Relaxed structures from a DFT study of N on O's site near the interface of amorphous HfO2 on amorphous InGa3Zn2O8

They can include metastable forms and reference structures, such as a clean host or a free molecule. Learned potentials proposed many of the starting structures, and made any amorphous part.

A periodic cell (Ga30Hf40In10NO159Zn20, charge +5), relaxed in r2SCAN:
260
Lattice="11 0 0 0 11 0 0 0 25.96" pbc="T T T"
Ga 0.816 4.807 0.317
O 0.628 1.33 0.359
O 4.428 5.829 0.631
Ga 1.822 9.341 0.559
O 4.3 0.021 0.673
O 0.613 7.973 0.79
O 3.491 8.498 0.882
O 10.247 5.802 0.991
Zn 4.81 1.921 1.061
In 9.701 2.438 1.103
O 7.673 9.968 1.343
O 1.845 5.501 1.74
Zn 7.27 0.832 1.769
O 7.14 5.812 1.786
Zn 7.074 7.956 1.817
In 9.78 9.848 1.843
O 1.03 10.361 1.916
Ga 1.423 1.309 2.108
Ga 4.516 9.776 2.101
O 3.175 2.045 2.183
O 6.311 2.53 2.22
O 0.612 3.071 2.334
Ga 0.556 6.795 2.316
O 9.058 7.801 2.253
In 3.515 6.764 2.435
O 9.337 0.877 2.489
Ga 8.918 5.609 2.524
O 8.937 3.724 2.596
Zn 5.975 4.431 2.641
Zn 2.671 3.839 2.749
O 5.25 8.077 2.863
O 5.772 0.022 3.025
O 1.771 7.88 3.155
O 4.257 4.923 3.399
O 3.354 10.184 3.468
O 10.609 5.835 3.587
Zn 4.088 1.012 3.695
Zn 7.769 2.709 3.742
Ga 1.538 9.677 3.718
Ga 0.192 4.094 3.858
O 1.21 0.781 4.026
O 10.345 9.642 3.975
O 8.187 6.112 4.248
In 10.14 0.796 4.494
In 9.105 7.966 4.459
Ga 6.768 10.645 4.497
O 1.913 4.277 4.606
Ga 5.481 7.888 4.72
O 7.144 8.886 4.69
O 8.051 1.008 4.934
O 6.542 3.707 4.856
O 3.518 6.929 4.888
O 10.28 2.98 5.01
O 3.745 1.998 5.246
Ga 3.471 5.088 5.197
Ga 7.246 5.244 5.506
O 1.695 9.375 5.597
O 5.923 6.461 5.751
O 5.951 0.229 6.038
In 1.981 1.226 5.976
Zn 5.123 2.956 6.102
Ga 2.829 8.076 6.121
O 9.782 7.915 6.434
O 4.641 8.707 6.394
O 10.888 0.302 6.477
Zn 0.074 9.302 6.646
Ga 7.503 1.128 6.787
Ga 10.553 3.416 6.769
O 4.118 4.551 6.876
O 7.989 5.238 7.21
Ga 4.812 10.388 7.166
O 1.098 2.573 7.34
O 10.597 5.144 7.332
O 3.122 0.075 7.417
Zn 5.726 7.248 7.449
O 9.163 2.329 7.488
O 6.37 2.415 7.497
Ga 9.196 6.631 7.594
O 2.145 7.45 7.719
O 8.381 10.806 7.816
Ga 10.056 0.675 8.087
Zn 1.029 5.921 8.211
O 7.468 7.655 8.297
In 7.811 3.647 8.554
O 0.488 9.838 8.627
O 5.834 10.452 8.709
Ga 4.29 4.683 8.794
Ga 7.516 9.444 8.859
Ga 2.279 10.346 8.881
Zn 1.926 2.601 8.994
O 4.686 6.638 8.986
Zn 5.499 1.581 9.198
O 3.9 2.888 9.219
O 10.294 6.98 9.175
Ga 2.947 7.428 9.444
O 2.485 5.505 9.577
O 3.562 9.199 9.562
O 6.177 4.592 9.737
O 10.155 1.098 9.895
O 7.284 2.025 9.908
O 2.089 0.752 10.02
Ga 10.787 8.723 9.959
O 9.019 9.433 10.109
O 8.983 4.282 10.293
In 6.465 6.659 10.258
Ga 9.688 5.952 10.641
O 1.416 7.892 10.626
O 6.505 8.839 10.574
Ga 8.512 0.927 10.668
Ga 4.953 9.935 10.67
O 1.342 3.173 10.757
O 4.972 0.765 10.95
Zn 0.601 0.382 11.129
In 3.35 2.003 11.309
Zn 7.178 3.604 11.26
Ga 2.023 4.886 11.332
O 8.318 6.947 11.256
O 0.15 5.353 11.61
Ga 8.077 8.854 11.692
In 10.464 3.232 11.805
O 3.634 4.029 11.786
O 0.049 9.608 11.892
O 7.896 10.853 12.04
O 8.561 2.354 12.098
O 5.524 6.397 12.13
O 4.504 9.27 12.356
Ga 1.103 8.059 12.489
O 10.877 1.26 12.698
Ga 4.923 4.818 12.723
O 2.229 6.306 12.85
O 2.652 0.971 13
O 6.184 3.377 13.092
Zn 5.78 8.042 13.186
O 10.582 7.354 13.347
Hf 7.545 1.388 13.435
O 1.226 3.626 13.441
Zn 3.299 10.182 13.412
Zn 10.12 10.502 13.367
O 7.692 8.43 13.456
O 9.657 4.346 13.624
Hf 0.319 5.51 13.798
O 1.997 8.539 14.123
Hf 1.254 1.826 14.17
O 8.566 0.072 14.545
O 4.501 5.097 14.549
Zn 8.879 7.293 14.468
N 5.713 0.805 14.702
Hf 3.195 6.841 14.704
O 4.927 7.949 14.966
O 4.926 1.7 15.13
O 0.235 10.829 15.117
O 7.727 2.524 15.188
Hf 5.996 3.852 15.231
O 10.483 2.307 15.307
O 7.355 5.216 15.348
O 3.087 10.449 15.308
O 5.64 10.733 15.303
O 1.69 5.662 15.372
Hf 9.277 4.01 15.602
O 10.112 5.933 15.562
O 2.379 2.065 15.894
Hf 9.563 0.791 16.12
Hf 1.43 9.476 16.077
O 7.819 7.643 16.295
Hf 6.014 8.713 16.52
O 2.6 7.705 16.643
O 10.875 8.145 16.723
Hf 3.831 0.49 16.794
O 10.99 4.057 17.012
Hf 0.657 6.249 17.053
O 5.723 4.133 17.268
Hf 7.136 5.891 17.362
Hf 1.726 3.098 17.463
O 8.506 4.435 17.483
O 5.666 1.088 17.65
O 5.436 7.173 17.625
O 10.028 10.429 17.558
O 4.635 9.669 17.695
O 2.172 10.585 17.69
O 9.259 1.872 17.85
Hf 9.097 8.55 17.832
O 7.349 9.749 17.832
O 2.172 4.982 18.072
O 3.348 2.035 18.245
Hf 3.557 7.99 18.534
O 0.753 1.845 18.672
O 8.16 6.916 18.727
Hf 5.252 2.764 18.79
Hf 9.903 3.69 18.85
O 10.649 5.814 18.832
O 1.575 7.604 19.03
Hf 10.041 0.551 19.265
Hf 6.446 0.012 19.358
Hf 2.57 0.545 19.622
O 10.045 8.469 19.579
O 6.906 2.134 19.767
O 3.775 6.449 19.814
Hf 1.638 5.693 19.983
O 3.176 9.504 20.038
O 4.606 0.962 20.098
O 8.581 4.566 20.061
O 8.353 10.831 20.142
O 0.568 3.976 20.248
O 0.714 10.82 20.235
O 4.545 3.646 20.439
O 9.694 2.193 20.509
Hf 9.359 6.467 20.455
Hf 0.825 8.793 20.649
O 6.113 9.779 20.951
O 2.316 1.881 21.149
O 0.292 6.811 21.286
O 8.045 7.696 21.343
Hf 7.615 3.274 21.383
Hf 4.523 5.418 21.526
Hf 0.425 2.422 21.602
O 6.547 4.968 21.825
O 2.445 5.496 21.81
Hf 4.298 9.094 21.923
Hf 8.125 9.631 21.883
O 10.271 9.486 21.983
Hf 4.209 2.075 22.101
O 5.245 7.258 22.104
O 2.247 8.402 22.131
O 9.036 5.57 22.374
O 4.111 0.024 22.51
O 6.207 2.186 22.515
O 8.647 2.854 23.044
O 4.159 3.998 23.004
Hf 7.23 6.664 22.97
O 0.407 3.579 23.147
O 0.408 0.985 23.201
Hf 1.532 6.744 23.18
O 7.27 8.681 23.531
O 8.692 10.768 23.525
Hf 10.687 10.182 23.83
O 3.148 1.75 24.044
Hf 9.56 4.47 24.019
O 0.247 8.197 23.992
O 4.266 8.996 24.003
O 3.122 6.401 24.311
O 5.814 5.946 24.439
Hf 7.082 2.193 24.482
O 6.045 0.305 24.645
O 0.269 5.801 24.595
Hf 3.889 10.907 24.613
Hf 1.234 2.224 24.676
O 8.522 6.403 24.694
O 1.873 10.28 24.936
Hf 4.102 4.509 24.965
O 7.997 3.883 25.221
Hf 7.491 9.995 25.201
Hf 4.654 7.494 25.331
O 5.392 3.004 25.441
O 10.64 3.481 25.538
O 2.28 3.845 25.523
Hf 10.144 7.371 25.493
O 9.614 9.435 25.562
O 8.19 1.213 25.883
Zn 7.088 5.436 25.897
O 6.331 8.361 25.955

A periodic cell (Ga30Hf40In10NO159Zn20, charge +5), relaxed in r2SCAN:
260
Lattice="11 0 0 0 11 0 0 0 25.96" pbc="T T T"
O 6.357 8.363 -0.001
O 0.635 1.328 0.344
Ga 0.847 4.848 0.294
Ga 1.842 9.344 0.567
O 4.52 5.761 0.706
O 4.294 10.996 0.677
O 0.659 7.955 0.767
O 3.499 8.471 0.916
Zn 4.777 1.896 1.034
O 10.257 5.826 0.98
In 9.716 2.458 1.099
O 7.671 9.97 1.365
O 7.193 5.893 1.719
Zn 7.272 0.863 1.765
O 1.845 5.518 1.752
Zn 7.1 7.986 1.826
In 9.781 9.858 1.863
O 1.024 10.356 1.916
Ga 1.404 1.307 2.105
Ga 4.521 9.779 2.122
O 3.159 2.035 2.185
O 6.236 2.618 2.167
Zn 5.786 4.572 2.172
O 0.598 3.063 2.345
Ga 0.514 6.803 2.313
O 9.102 7.815 2.303
O 9.348 0.881 2.467
Ga 8.907 5.592 2.538
In 3.476 6.79 2.486
O 8.885 3.72 2.569
Zn 2.676 3.844 2.73
O 5.254 8.081 2.877
O 5.766 0.063 3.015
O 1.708 7.891 3.188
O 4.277 4.915 3.386
O 3.346 10.173 3.484
O 10.59 5.812 3.59
Zn 4.049 1.016 3.709
Zn 7.583 2.825 3.661
Ga 1.507 9.699 3.731
Ga 0.21 4.089 3.869
O 1.191 0.775 4.029
O 10.322 9.662 4.021
O 8.149 6.083 4.265
In 10.106 0.833 4.479
In 9.087 7.952 4.478
Ga 6.766 10.645 4.477
O 1.932 4.269 4.593
Ga 5.492 7.867 4.729
O 7.131 8.885 4.707
O 8.018 1.022 4.879
O 3.497 6.911 4.855
O 10.27 2.986 5.004
O 6.616 3.55 5.119
Ga 3.495 5.071 5.181
O 3.705 1.946 5.297
Ga 7.217 5.195 5.528
O 1.673 9.388 5.615
O 5.892 6.424 5.759
O 5.929 0.227 6.019
In 1.934 1.2 6.011
Ga 2.794 8.058 6.081
Zn 5.058 2.923 6.168
O 4.611 8.668 6.372
O 10.882 0.328 6.487
O 9.699 7.928 6.477
Zn 0.018 9.313 6.616
Ga 7.477 1.205 6.703
Ga 10.482 3.427 6.758
O 4.094 4.555 6.885
Ga 4.794 10.355 7.107
O 1.036 2.599 7.328
O 7.936 5.194 7.255
O 10.539 5.155 7.309
O 3.12 0.023 7.464
O 9.086 2.344 7.484
Zn 5.675 7.18 7.476
O 6.293 2.336 7.581
Ga 9.127 6.595 7.609
O 8.384 10.801 7.63
O 2.118 7.413 7.676
Ga 9.996 0.695 8.076
Zn 0.972 5.908 8.193
O 7.415 7.596 8.297
In 7.726 3.615 8.617
Ga 7.658 9.39 8.589
O 0.396 9.795 8.622
O 5.898 10.148 8.627
Ga 4.21 4.646 8.803
Ga 2.189 10.301 8.883
Zn 1.781 2.617 9.01
O 4.627 6.635 9.037
Zn 5.401 1.699 9.228
O 3.769 2.851 9.181
O 10.184 6.945 9.198
Ga 2.878 7.376 9.404
O 2.426 5.43 9.527
O 6.056 4.538 9.726
O 3.45 9.166 9.653
O 10.009 1.056 9.892
O 1.949 0.729 9.984
O 7.193 1.978 10.003
Ga 10.641 8.702 9.959
O 8.809 9.406 10.067
Ga 5.038 9.896 10.302
O 8.85 4.229 10.399
In 6.321 6.578 10.399
O 1.347 7.804 10.501
Ga 9.584 5.912 10.67
O 4.822 0.627 10.78
Ga 8.409 0.862 10.777
O 1.195 3.142 10.769
O 6.142 8.645 11.008
Zn 0.463 0.335 11.085
O 8.222 6.946 11.248
In 3.23 1.904 11.262
Ga 1.95 4.824 11.296
Zn 7.101 3.545 11.37
O 0.073 5.372 11.604
O 3.574 3.907 11.685
Ga 7.876 8.794 11.77
O 10.944 9.523 11.773
In 10.342 3.191 11.899
O 8.445 2.206 12.246
O 7.96 10.72 12.157
O 5.744 6.018 12.348
Ga 1.185 8.031 12.327
O 10.822 1.176 12.69
Ga 4.771 4.567 12.804
O 2.249 6.088 12.762
O 2.603 0.975 13.008
O 6.05 3.167 13.107
O 5.084 10.091 13.187
Zn 9.838 10.517 13.239
O 1.123 3.548 13.456
O 10.908 7.458 13.523
O 2.595 8.455 13.454
Hf 7.301 1.428 13.647
O 9.589 4.416 13.566
O 7.902 8.274 13.587
Zn 3.038 10.25 13.553
Hf 0.373 5.482 13.767
Zn 6.614 6.822 13.901
N 5.79 10.726 13.939
Hf 1.148 1.755 14.219
O 4.387 4.999 14.579
Hf 3.278 6.867 14.607
O 8.454 0.092 14.669
Zn 9.294 7.543 14.698
O 5.12 7.693 14.974
O 0.201 10.841 15.141
O 10.34 2.315 15.246
O 7.642 2.613 15.243
O 5.722 10.473 15.192
O 7.215 5.301 15.306
O 1.744 5.721 15.316
O 4.849 1.982 15.377
Hf 5.78 3.701 15.392
O 2.892 10.396 15.444
Hf 9.205 4.047 15.531
O 10.162 5.914 15.527
O 2.214 2.021 15.944
Hf 9.561 0.772 16.151
O 7.87 7.675 16.345
Hf 6.044 8.757 16.499
Hf 1.264 9.662 16.466
Hf 3.96 0.676 16.607
O 2.505 7.825 16.573
O 10.767 8.122 16.687
O 0.034 4.053 16.964
Hf 0.69 6.262 16.986
Hf 7.131 5.909 17.346
O 5.746 4.196 17.389
O 8.534 4.47 17.428
Hf 1.771 3.135 17.513
O 4.616 9.683 17.558
O 10.273 10.424 17.581
O 5.452 7.213 17.666
O 5.736 1.047 17.768
O 9.249 1.829 17.886
Hf 9.079 8.56 17.901
O 7.414 9.79 17.87
O 2.19 10.703 17.853
O 2.191 5.064 18.044
O 3.425 2.048 18.228
Hf 3.61 8.044 18.472
O 0.708 1.986 18.713
Hf 5.325 2.764 18.837
Hf 9.955 3.696 18.795
O 10.691 5.856 18.798
O 8.171 6.927 18.759
O 1.611 7.724 19.04
Hf 10.141 0.59 19.306
Hf 6.561 0.073 19.415
O 10.07 8.488 19.623
Hf 2.754 0.521 19.653
O 6.996 2.177 19.827
O 3.781 6.48 19.795
O 8.617 4.565 19.994
Hf 1.672 5.78 19.958
O 3.4 9.524 20.03
O 4.717 1.019 20.182
O 8.464 10.848 20.178
O 0.602 4.061 20.259
O 0.83 10.859 20.261
O 4.56 3.662 20.445
Hf 9.402 6.444 20.433
O 9.762 2.229 20.543
Hf 0.82 8.835 20.692
O 6.214 9.816 21.007
O 2.402 1.92 21.139
O 0.314 6.839 21.305
Hf 7.724 3.334 21.415
O 8.147 7.696 21.392
Hf 4.541 5.441 21.477
Hf 0.522 2.478 21.57
O 6.564 4.992 21.799
O 2.479 5.545 21.805
Hf 4.381 9.108 21.916
Hf 8.181 9.645 21.917
O 10.325 9.543 22.014
Hf 4.273 2.105 22.118
O 5.3 7.268 22.084
O 2.305 8.431 22.111
O 9.028 5.452 22.319
O 4.143 0.032 22.52
O 6.266 2.24 22.536
Hf 7.245 6.664 22.939
O 4.182 4.034 22.994
O 8.704 2.824 23.093
O 0.462 1.011 23.201
O 0.464 3.594 23.154
Hf 1.591 6.782 23.178
O 7.295 8.692 23.543
O 8.728 10.784 23.563
Hf 10.734 10.23 23.862
Hf 9.608 4.462 24.011
O 0.293 8.234 23.987
O 4.307 8.981 24.025
O 3.192 1.767 24.067
O 5.833 5.969 24.445
O 3.143 6.408 24.372
Hf 7.117 2.206 24.489
O 0.31 5.823 24.574
O 8.585 6.419 24.623
Hf 3.914 10.904 24.604
O 6.066 0.313 24.66
Hf 1.27 2.244 24.675
Hf 4.135 4.506 24.945
O 1.902 10.282 24.945
O 8.034 3.901 25.227
Hf 7.512 10 25.209
O 5.413 3.007 25.438
Hf 4.678 7.496 25.364
O 10.682 3.503 25.547
O 2.317 3.864 25.539
Hf 10.187 7.394 25.466
O 9.64 9.441 25.587
Zn 7.191 5.513 25.83
O 8.198 1.221 25.913

A periodic cell (Ga30Hf40In10NO159Zn20, charge +4, net moment 1 μB), relaxed in r2SCAN:
260
Lattice="11 0 0 0 11 0 0 0 25.96" pbc="T T T"
O 6.361 8.364 -0.001
O 0.644 1.333 0.346
Ga 0.856 4.857 0.276
Ga 1.846 9.346 0.563
O 4.526 5.762 0.702
O 4.3 10.997 0.675
O 0.659 7.961 0.768
O 3.502 8.471 0.912
Zn 4.78 1.897 1.03
O 10.262 5.832 0.978
In 9.727 2.458 1.099
O 7.674 9.973 1.362
O 1.848 5.516 1.743
O 7.195 5.89 1.719
Zn 7.277 0.865 1.762
Zn 7.1 7.985 1.825
In 9.782 9.856 1.862
O 1.027 10.356 1.915
Ga 1.407 1.304 2.109
Ga 4.524 9.78 2.119
O 3.163 2.033 2.187
O 6.239 2.616 2.164
Zn 5.785 4.571 2.166
Ga 0.517 6.798 2.307
O 9.097 7.813 2.308
O 0.601 3.056 2.355
O 9.352 0.881 2.471
Ga 8.909 5.592 2.538
In 3.48 6.789 2.478
O 8.888 3.718 2.567
Zn 2.672 3.845 2.725
O 5.255 8.081 2.877
O 5.768 0.062 3.017
O 1.71 7.886 3.183
O 4.276 4.917 3.381
O 3.346 10.17 3.479
O 10.594 5.807 3.586
Zn 4.048 1.012 3.713
Zn 7.587 2.822 3.662
Ga 1.507 9.693 3.731
Ga 0.21 4.084 3.877
O 1.192 0.767 4.036
O 10.323 9.658 4.015
O 8.155 6.075 4.268
In 10.106 0.825 4.487
In 9.088 7.948 4.481
Ga 6.764 10.643 4.482
O 1.935 4.273 4.587
Ga 5.489 7.866 4.731
O 7.131 8.882 4.703
O 8.017 1.017 4.886
O 3.498 6.915 4.856
O 10.267 2.98 5.008
O 6.603 3.552 5.104
Ga 3.496 5.073 5.179
O 3.7 1.934 5.304
Ga 7.217 5.188 5.53
O 1.671 9.38 5.613
O 5.893 6.421 5.755
O 5.925 0.217 6.025
In 1.932 1.181 6.024
Ga 2.796 8.055 6.09
Zn 5.054 2.92 6.168
O 4.612 8.664 6.376
O 10.874 0.316 6.497
O 9.715 7.909 6.471
Zn 0.025 9.3 6.636
Ga 7.474 1.19 6.716
Ga 10.479 3.415 6.767
O 4.095 4.555 6.878
Ga 4.797 10.347 7.126
O 1.039 2.594 7.325
O 10.538 5.148 7.301
O 7.934 5.179 7.257
O 3.114 0.001 7.469
O 9.083 2.33 7.49
Zn 5.674 7.169 7.477
O 6.29 2.334 7.576
Ga 9.119 6.589 7.612
O 8.374 10.782 7.638
O 2.114 7.415 7.682
Ga 9.983 0.675 8.09
Zn 0.953 5.913 8.213
O 7.42 7.592 8.273
In 7.72 3.604 8.631
Ga 7.639 9.381 8.622
O 0.399 9.777 8.627
O 5.887 10.153 8.645
Ga 4.197 4.64 8.804
Ga 2.19 10.29 8.902
Zn 1.764 2.606 9.02
O 4.618 6.625 9.03
Zn 5.389 1.706 9.227
O 3.754 2.849 9.168
O 10.183 6.923 9.2
Ga 2.875 7.372 9.415
O 2.416 5.426 9.527
O 6.042 4.526 9.727
O 3.452 9.16 9.679
O 10.001 1.038 9.901
O 1.933 0.726 9.983
O 7.186 1.965 9.998
Ga 10.641 8.688 9.971
O 8.821 9.371 10.067
Ga 5.034 9.905 10.347
O 8.837 4.21 10.406
In 6.31 6.562 10.401
O 1.342 7.79 10.508
Ga 9.572 5.893 10.678
O 4.803 0.644 10.769
Ga 8.407 0.878 10.81
O 1.179 3.132 10.776
O 6.178 8.639 10.94
Zn 0.462 0.324 11.107
O 8.209 6.923 11.249
In 3.208 1.899 11.281
Ga 1.933 4.816 11.297
Zn 7.085 3.517 11.4
O 0.057 5.352 11.606
O 3.564 3.904 11.677
Ga 7.872 8.786 11.775
O 10.946 9.51 11.778
In 10.316 3.176 11.928
O 7.983 10.699 12.163
O 8.396 2.193 12.268
O 5.681 6.063 12.34
Ga 1.181 8.025 12.341
O 10.777 1.165 12.69
Ga 4.746 4.585 12.804
O 2.229 6.078 12.755
O 2.548 0.936 12.984
O 6.038 3.212 13.133
O 5.096 10.052 13.154
Zn 9.829 10.493 13.262
O 1.098 3.521 13.466
O 10.886 7.437 13.515
O 2.572 8.449 13.476
Zn 3.176 10.233 13.536
O 9.571 4.418 13.573
O 7.901 8.259 13.58
Hf 7.258 1.358 13.693
Hf 0.372 5.465 13.772
Zn 6.577 6.85 13.888
N 5.732 10.84 13.918
Hf 1.131 1.711 14.218
O 4.381 5.04 14.575
Hf 3.278 6.891 14.621
O 8.428 0.053 14.709
Zn 9.279 7.517 14.694
O 5.117 7.71 14.988
O 0.152 10.825 15.13
O 10.309 2.305 15.245
O 7.614 2.602 15.263
O 7.231 5.332 15.304
O 1.743 5.723 15.314
O 5.58 10.573 15.293
O 4.765 2.098 15.447
Hf 5.78 3.737 15.375
O 2.825 10.41 15.413
Hf 9.182 4.039 15.534
O 10.162 5.902 15.534
O 2.162 1.993 15.944
Hf 9.538 0.771 16.163
O 7.882 7.718 16.331
Hf 6.071 8.849 16.434
Hf 3.999 0.63 16.548
Hf 1.258 9.668 16.455
O 2.522 7.827 16.573
O 10.777 8.116 16.693
O 0.035 4.043 16.971
Hf 0.689 6.252 16.979
Hf 7.123 5.954 17.33
O 5.758 4.238 17.391
O 8.531 4.487 17.435
Hf 1.781 3.118 17.505
O 5.474 7.255 17.648
O 4.643 9.694 17.581
O 10.292 10.434 17.587
O 5.768 1.063 17.768
O 2.207 10.679 17.849
O 9.257 1.835 17.904
Hf 9.092 8.573 17.894
O 7.448 9.827 17.862
O 2.196 5.056 18.037
O 3.438 2.045 18.214
Hf 3.646 8.047 18.442
O 0.728 1.981 18.731
Hf 5.33 2.776 18.793
Hf 9.955 3.705 18.789
O 10.705 5.861 18.801
O 8.191 6.942 18.75
O 1.636 7.722 19.044
Hf 10.155 0.593 19.311
Hf 6.571 0.089 19.403
Hf 2.769 0.527 19.627
O 10.089 8.498 19.622
O 6.999 2.188 19.82
O 3.805 6.472 19.779
Hf 1.693 5.783 19.942
O 8.636 4.578 20.009
O 3.404 9.523 20.035
O 4.725 1.017 20.176
O 8.474 10.862 20.187
O 0.612 4.072 20.265
O 0.846 10.864 20.264
O 4.585 3.656 20.437
Hf 9.421 6.459 20.427
O 9.77 2.236 20.548
Hf 0.853 8.839 20.672
O 6.225 9.82 21.002
O 2.416 1.92 21.134
O 0.333 6.848 21.302
Hf 7.729 3.328 21.398
O 8.15 7.704 21.383
Hf 4.558 5.44 21.456
Hf 0.539 2.488 21.555
O 6.581 4.993 21.801
O 2.5 5.553 21.796
Hf 4.397 9.115 21.9
Hf 8.191 9.65 21.907
O 10.335 9.547 22.008
Hf 4.287 2.104 22.096
O 5.311 7.269 22.076
O 2.317 8.439 22.118
O 9.052 5.484 22.33
O 4.162 0.035 22.521
O 6.277 2.235 22.535
Hf 7.257 6.669 22.931
O 4.194 4.034 22.983
O 8.709 2.833 23.086
O 0.47 1.013 23.2
O 0.471 3.593 23.153
Hf 1.601 6.789 23.163
O 7.304 8.696 23.541
O 8.733 10.789 23.56
Hf 10.739 10.234 23.848
Hf 9.617 4.464 24.001
O 0.302 8.237 23.985
O 4.318 8.983 24.021
O 3.198 1.768 24.065
O 5.839 5.972 24.441
O 3.147 6.408 24.37
Hf 7.127 2.211 24.483
O 0.319 5.827 24.568
O 8.586 6.426 24.63
Hf 3.923 10.906 24.597
O 6.075 0.317 24.665
Hf 1.277 2.243 24.669
Hf 4.142 4.507 24.929
O 1.912 10.286 24.944
O 8.04 3.906 25.221
Hf 7.518 9.999 25.204
O 5.42 3.01 25.435
Hf 4.682 7.497 25.354
O 10.689 3.508 25.547
O 2.326 3.866 25.531
Hf 10.193 7.398 25.458
O 9.644 9.442 25.585
Zn 7.195 5.517 25.827
O 8.209 1.229 25.912
